compound  space group  case  method  remark  result
loss of one Cl atom from adsorbed SiBr₂Cl₂ to the surface, forming SiBr₂Cl* and Cl*, on Si-terminated WSi₂(112) in the tetragonal phase  -  -  rev-vdW-DF2  this method missed its lab check; a lower path, on which other bonds change too, may exist  activation barrier relative to the adsorbed reactant 0.66 eV; apparent activation energy relative to the gas-phase reactant 0.17 eV
C16 copper dialuminide  -  substitutional lithium impurity at the aluminum site (Li_Al)  DFT-r2SCAN  not checked against measurements  relaxation volume 0.1 Å^3; strain derivative of the formation energy under tensile biaxial strain in the (001) plane -21 meV/%; slope of defect formation energy vs. axial tensile strain, uniaxial stress in the [100] direction -7 meV/%
Ru(0001) with 1 ML of H in fcc sites  -  surface Ru atom (bonded to 2 H and 9 Ru; level with the adsorbate-free surface's top heavy atom; one of 3 alike) beside reacted (3-aminopropyl)triethoxysilane (turned into C9H24NO3Si (with H from the slab, with no bond to the surface)), coverage 0.63 per nm²  RPBE ΔSCF on r2SCAN+rVV10 geometries  its lab check passed, but had no case like this; other products may be lower  Ru 3d5/2 BE (vs. EF, one-point calibration to experiment) 279.72 eV; binding energy offset of the ruthenium 3d5/2 photoemission peak from the substrate's own peak -0.27 eV
clean Si(001)-(2×1) capped with a single atomic layer of Sb  -  neutral Ga atom on Si's site, 2.36 nm² cell  RPBE//r2SCAN+rVV10  r2SCAN+rVV10 missed its lab check  E_seg(9→2), negative = favourable -0.46 eV; ΔE_seg (L9 → L3, trough site between dimer rows), <0 favourable -0.30 eV; energy of the atom in the fourth layer between the dimer rows relative to the ninth layer -0.19 eV; segregation energy from layer 9 to layer 4 (beneath a dimer row), negative if favorable 0.09 eV; E(layer 6) − E(layer 9) -0.01 eV
wurtzite AlN with 12.5% Be and 12.5% Ti on the cation sublattice  -  stress-free, one quasi-random Al36Be6Ti6N48 cell  DFT-PBEsol  not checked against measurements  a-axis lattice constant 3.117 angstrom; c lattice parameter 4.892 angstrom
a-InGaZnO (In:Ga:Zn = 2:1:1)  -  O atom (bonded to 3 In at 2.04 to 2.11 Å), defect-free, quenched sample 6  LAK on r2SCAN geometries  such values missed their lab check; a learned potential made the glass  C_Q (e²qQ/h) of ¹⁷O 4.59 MHz
RuCp2 adsorbed on Si(100)-(2×1), with one NH2 and one H on each dimer, and every NH2 on the same side of the row  -  coverage 0.85 per nm², intact  RPBE-D3//r2SCAN+rVV10  not checked against measurements  adsorption energy (negative if bound) -0.63 eV
amorphous indium-zinc oxide (1:3 In:Zn)  -  O atom (bonded to 4 Zn at 1.91 to 2.00 Å), defect-free, quenched sample 1  DFT-r2SCAN  such values missed their lab check; a learned potential made the glass  C_Q (e²qQ/h) of ¹⁷O 1.88 MHz; ηQ 0.33
an isolated pair of neutral Cl and Pb atoms  -  lowest electronic state found, relative to the separate atoms  scalar-relativistic MP2  not checked against measurements  two-body interaction energy at 0.4 Å separation 3829.9 eV; two-body interaction energy at 0.45 Å separation 2728.3 eV; two-body interaction energy at 0.6 Å separation 1139.0 eV; two-body interaction energy at 0.7 Å separation 678.8 eV; two-body interaction energy at 0.8 Å separation 412.0 eV; two-body interaction energy at 0.9 Å separation 257.9 eV
InGaZnO₄ (indium gallium zinc oxide)  P2/m, monoclinic  substitutional lithium impurity at the zinc site (Li_Zn), Ga and Zn ordered in rows, charge -1  DFT-r2SCAN  such values missed their lab check  O 1s ΔBE (initial state, defective minus perfect crystal, 4-atom average at 2.0 Å from the defect center) -0.82 eV; initial-state O 1s core-level binding energy shift relative to the pristine crystal for an atom 2.4 Å from the defect center -0.72 eV
hydroxylated α-cristobalite SiO₂(101) (single silanols, 4.9 OH/nm²)  -  band of the scissor of CH2 bonded to C and Si (one mode per cell) at the reacting site after the step O-H* + Si(nPr)Cl3 → O-Si(nPr)Cl2* + HCl, 1.6 nm² cell  r2SCAN+rVV10  such values missed their lab check in r2SCAN+rVV10; the product may have lower forms  ν̃_harm 1423 cm⁻¹; harmonic freq. (deuterated, H → D) 1052 cm⁻¹
(001) facet of monoclinic-phase HfO₂, fluorinated to 7.6 bridging F per nm²  -  surface Hf atom (bonded to 4 O and 2 F, and to Cl of the adsorbate; 1.0 Å below the adsorbate-free surface's top heavy atom) beside intact adsorbed HfCl4, coverage 0.95 per nm²  r2SCAN+rVV10  one of several forms of this termination; the surface is metastable, as it has a lower form  Hf-O bond length (min) 1.93 angstrom; distance from Hf to its farthest bonded O neighbor 2.26 angstrom; Hf-F bond length (min) 2.09 angstrom; distance from Hf to its farthest bonded F neighbor 2.16 angstrom; Hf–Cl bond length to the adsorbate 2.66 angstrom
β-Si3N4(0001) with 6.0 NH2 and 6.0 NH per nm²  -  etch step (*N)2(*NH)SiBr + HF(g) → (*N)2(*NH)SiF + HBr(g) (HF replacing Br), 1.50 nm² cell  RPBE//r2SCAN+rVV10  not checked against measurements  pre-reaction adsorption energy (negative = favorable) -0.45 eV; energy of the separated products relative to the separated reactants -0.74 eV; ΔE (separated reactants → adsorbed products) -0.77 eV; desorption energy E_des of the volatile product 0.03 eV
formation of the CHF₂OCF₂⁺/F⁻ ion pair in electron collisions with free CF₃OCHF₂ molecules  -  parent molecule: difluoromethyl trifluoromethyl ether  r2SCAN-D4//ωB97X-D3(BJ)  not checked against measurements  thermochemical reaction threshold ΔE(0 K) 9.82 eV
4H-metallic silver  P6₃/mmc, hexagonal  averaged over orientations, single crystal with fully diffuse surfaces  PBEsol + a Boltzmann size-effect model  not checked against measurements  square-wire resistivity at 295 K and 5 nm linewidth 18.2 μΩ·cm; square-wire resistivity at 295 K and 10 nm linewidth 10.1 μΩ·cm; square-wire resistivity at 295 K and 20 nm linewidth 5.95 μΩ·cm; square-wire resistivity at 295 K and 50 nm linewidth 3.41 μΩ·cm
wurtzite GaN with Gd on 16.7% of the cation sites  -  (0001) film at -2% biaxial strain, one quasi-random Ga40Gd8N48 cell, lowest unconstrained path found for polarization reversal in 48 formula units  DFT (LDA)  not checked against measurements  barrier height for polarization switching 97.4 meV per formula unit
Ti₂N (dititanium nitride)  P4₂/mnm, tetragonal  interstitial carbon (Cᵢ), most stable site, C takes a site of N and pushes that atom out, C next to 6 Ti, host N displaced off the lattice sites, C taken from CH4 with release of H2  DFT-r2SCAN  not checked against measurements; the lowest interstitial has a host atom off its site, which may take a high barrier to reach; in the undisturbed crystal it would dissolve less, bind to vacancies much more strongly and perhaps move faster  energy of solution ΔE_sol (ZPE not included) 0.77 eV; ZPE-corrected solution energy 0.21 eV
monoclinic (P21/c) HfO2 with Mg on 6.25% of the cation sites and compensating vacancies on 3.12% of the O sites  -  clamped to the polar phase's (001) plane at 0% biaxial strain, in its own lowest orientation, one quasi-random Hf30Mg2O62 cell  DFT-r2SCAN  not checked against measurements  smallest pseudocubic lattice constant 5.035 angstrom; intermediate pseudo-cubic cell parameter 5.220 angstrom; longest edge of the pseudocubic cell 5.281 angstrom
amorphous Al₂O₃ with 7.2 OH per 100 Å² of surface  -  reaction O-H* + GeCl4 → O-GeCl3* + HCl, 1.11 nm² cell, gas at 10 Pa  transition-state theory on ωB97M-V//r2SCAN+rVV10  r2SCAN+rVV10 missed its lab check on sticking probabilities; includes a surface proton's move; one patch of a glass that a learned potential made; the slab has a lower form  base-10 logarithm of the per-site net rate in s⁻¹ at 150 °C, assuming no competing reactions 4.2; base-10 logarithm of the per-site net rate in s⁻¹ at 250 °C, assuming no competing reactions 4.1; base-10 logarithm of the per-site net rate in s⁻¹ at 350 °C, assuming no competing reactions 3.7; base-10 logarithm of the per-site net rate in s⁻¹ at 450 °C, assuming no competing reactions 3.2
decomposition of surface-bound MoO₂Cl₂ to surface-bound MoO₂Cl and Cl on Mo(110) already carrying 5.3 Cl adatoms per nm²  -  1.12 nm² cell  rev-vdW-DF2  the layer rearranges into a higher form than its reference, and a lower one may exist  dTS(Mo-Cl), breaking bond 3.01 angstrom; abs(ν_imag) at the TS, rigid slab 37 cm⁻¹; net Bader charge on the adsorbate in the activated complex -2.18 e; zero-point vibrational energy correction to the forward reaction barrier -0.01 eV
clean GaN(000-1)-(2×2) surface with Ga adatoms  -  reaction H2(g) → H* + H* (dissociative adsorption; H goes to the N rest atom and H to the Ga adatom) at an adatom and the nearest rest atom (bare Ga and bare N), 1.05 nm² cell  rev-vdW-DF2//r2SCAN+rVV10  not checked against measurements  adsorption energy prior to reaction, negative for binding -0.09 eV; energy of the product relative to the separated reactants -2.61 eV
HI(ads) on PtSi(011) (b < a < c setting) with outermost Si layer  -  -  rev-vdW-DF2  some starts fell apart, so it may be short-lived  ZPE change on adsorption 0.02 eV; net Bader charge of the adsorbate 0.00 e; ΔΦ (after minus before adsorption) at one adsorbate per 1.58 nm² -0.17 eV; maximum harmonic vibrational wavenumber of the adsorbate 2129 cm⁻¹
gas-phase reaction HfCl3(NHiPr) → HfCl3 + NHiPr  -  -  a collision-limit estimate on CCSD(T)//PBE0-D3(BJ)  not checked against measurements  log10 of an upper bound on the high-pressure rate constant in s⁻¹ at 200 °C -28.5; log10 of an upper bound on the high-pressure rate constant in s⁻¹ at 300 °C -20.0; log10 of an upper bound on the high-pressure rate constant in s⁻¹ at 400 °C -14.1
dissociative electron ionisation of isolated LaI₂(OH) (products: LaI₂, OH⁺, 2 e⁻)  -  -  r2SCAN-D4//ωB97X-D3(BJ)  not checked against measurements  thermochemical reaction threshold ΔE(0 K) 18.38 eV
polar o-Hf₀.₅Zr₀.₅O₂ co-doped on the cation sublattice with Lu (12.5%) and Ta (12.5%)  -  stress-free, one quasi-random Hf12Zr12Lu4Ta4O64 cell  r2SCAN+rVV10  -  average effective coordination number of Lu 6.7; mean interatomic distance from Lu to its bonded neighbors 2.224 angstrom; average effective coordination number of Hf 6.7; mean interatomic distance from Hf to its bonded neighbors 2.133 angstrom; average effective coordination number of Zr 6.7; mean interatomic distance from Zr to its bonded neighbors 2.144 angstrom
t-zirconium(IV) oxide  -  interstitial iron (Feᵢ)  DD-RSH-CAM  -  nearest-neighbour distance dNN of Fe (neighbour: O), charge +6 1.80 angstrom; nearest-neighbour distance dNN of Fe (neighbour: O), charge +5 1.90 angstrom; nearest-neighbour distance dNN of Fe (neighbour: O), charge +3 1.94 angstrom; nearest-neighbour distance dNN of Fe (neighbour: O), charge +2 1.98 angstrom; nearest-neighbour distance dNN of Fe (neighbour: O), charge +1 2.10 angstrom; nearest-neighbour distance dNN of Fe (neighbour: O), charge 0 2.09 angstrom
clean Al(111) surface after uptake of 4.8 Br atoms/nm²  -  removal of one surface atom as AlBr2(g), 0.83 nm² cell  RPBE//r2SCAN+rVV10  not checked against measurements; a rebuilt layer, which a real surface needn't reach; an upper bound  removal energy at the easiest site found, with any ligands taken from the surface 1.65 eV
antipolar orthorhombic (Pbca) ZrO2 with Ge on 6.25% of the cation sites and uncompensated vacancies on 1.56% of the O sites  -  stress-free, one quasi-random Zr30Ge2O63 cell  r2SCAN+rVV10  not checked against measurements  relative energy (polar Pca2_1 phase = 0) -4.6 meV per formula unit
Ir(111), with a quarter layer of O in fcc hollows (2×2)  -  F atom (bonded to B; one of 2 alike) of intact adsorbed BF3, coverage 0.98 per nm²  r2SCAN ΔSCF on r2SCAN+rVV10 geometries  its lab check passed, but had no case like this; a bond of the surface opens  F 1s BE (vs. EF, one-point calibration to experiment) 684.60 eV
single Mg atom on freestanding monolayer h-BN with a tetravacancy (one N and its three nearest neighbours missing)  -  where it lands, in a periodic sheet of 68 atoms  r2SCAN+rVV10  -  highest occupied eigenvalue aligned to the electrostatic vacuum potential on the atom's side -5.93 eV; LUMO level, with the atom-side vacuum level as zero -5.49 eV
Ta on Mo's site beside O on S's site in free-standing monolayer 2H-MoS2  -  -  dielectric-dependent range-separated hybrid r2SCAN  -  stable charge state at midgap Fermi level -1 e; upper limit of the stable charge-state range 1 e; lower limit of the stable charge-state range -1 e
gas-phase formation of SiF₃NHNH₂ and HF from SiF₄ and N₂H₄ by protonolysis  -  -  PBE0-D3(BJ)//ωB97X-D3(BJ)  -  ΔH_rxn at 298 K 63.5 kJ mol⁻¹